Calculated properties

1T-Se2V, under uniaxial strain of +1% in the [0001] direction by rVV10 -> magnetic moment 0.26 Bohr magnetons per atom
Nb3Rh (Pm-3n) by PBEsol -> maximum zone-centre phonon frequency ω_max of the modelled cell 283.9 1/cm, ν_H 0.316, polycrystalline longitudinal elastic wave velocity v_l 6.002 km s⁻¹, polycrystalline transverse sound velocity 3.113 km s⁻¹, elastic-constant Debye temperature T_D 406.5 K
AsBaBiCaO6 (R3) by MACE-MPA-0+D3(BJ) (machine-learned potential) -> softest optical mode frequency at q = 0 (negative if unstable) 114.7 1/cm
ordered Mg0.25Hg0.75S (I-42m) by PET-OMat-S+D3(BJ) (machine-learned potential) -> ΔH_f -0.51 eV/atom
SrTiN2 (I-42d) by r2SCAN+D3(BJ)-ATM -> average high-frequency dielectric constant 6.384, polarization-averaged long-wavelength refractive index 2.527, linear birefringence (e-ray index minus o-ray index) -0.117
K2Se (Pnma) by r2SCAN -> softest optical mode frequency at q = 0 (negative if unstable) 34.68 1/cm, average high-frequency dielectric constant 3.408, polarization-averaged long-wavelength refractive index 1.846
RaMg2TeS2 (Immm), on the lattice of RaMg2SeS2 by HISS -> calculated min. direct gap 2.402 eV
GaRuZn (Pmmm) by SevenNet-l3i5 (machine-learned potential) -> volume per atom 17.6 Å³ per atom